r2SCAN predicts that the 99Ru nuclear gamma resonance (NGR) spectrum of orthorhombic Ru1 Ta1 (Pmma, No. 51) has a mean isomer shift against Ru metal of -0.01 mm/s.